Simulation summary

Crystal  Case  Method  Atomic-sphere magnetic moment of the Si at t = 5.97 fs [μB]  Atomic-sphere magnetic moment of the Si at t = 12.64 fs [μB]  Atomic-sphere magnetic moment of the Si at t = 18.95 fs [μB]  Atomic-sphere magnetic moment of the Si at t = 27.7 fs [μB]  Atomic-sphere magnetic moment of the Si at t = 36.4 fs [μB]  Atomic-sphere magnetic moment of the Si at t = 46.03 fs [μB]
H/Si(100)-(2×1) (two H per dimer, one on each atom)  recoil ejection of Si from the surface, kick along the outward normal to the Si atom, which has 4 Si-Si bonds to the surface and lies 2.61 Å below the highest atom, 1.18 nm² cell at 0 K, one trajectory after a recoil of 12.36 eV  r2SCAN molecular dynamics  0.00  0.00  0.00  0.03  0.01  0.01